Simulation summary

KS3 (C2)
functional: B1WC
calculated smallest direct gap: 2.780 eV

Nb$_{3}$WMo$_{4}$ (P4/mmm)
functional: DFT-HSE06
calculated band gap: 0.00 eV

GaB2NP2 (P3m1)
functional: RPA@r²SCAN
formation energy: -0.53 eV per atom

Mg2Sn4CN (P-3m1)
functional: r²SCAN-L
density of states within about 0.2 eV of the Fermi level: 0.428 states/eV per atom

6H-SiC (P63mc)
functional: DFT-HSE06
mean electron effective mass: 0.55 electron masses
measured: electron mass 0.69 m_e (6H)

Ca$_{2}$BiSbO$_{6}$ (R$\bar{3}$)
functional: HLE17
onset of strong absorption (10 per μm): 3.367 eV
reflectance at 589 nm: 13.77 %
refractive index at 589 nm: 2.180
extinction coefficient at 589 nm: 0.000
refractive index at 193 nm: 2.027
extinction coefficient at 193 nm: 0.969

LaY5Bi6 (C2/m)
functional: BEEF-vdW
density of states within about 0.4 eV of the Fermi level: 0.174 states/eV per atom

Mg$_{4}$Li$_{3}$Ge (R$\bar{3}$m)
functional: PET-MAD-S 1.6 (machine-learned potential)
shear modulus (Hill average): 10.66 GPa
Young's modulus (Hill average): 28.89 GPa
elastic constant C11: 61.60 GPa
elastic constant C12: 21.90 GPa
elastic constant C13: 15.55 GPa
elastic constant C33: 69.06 GPa